{"compound": "TiNbSi₄", "space_group": "No. 38", "method": "GGA-PBE", "remark": "without LO-TO splitting", "highest-frequency Γ mode without LO–TO splitting [cm-1]": 447}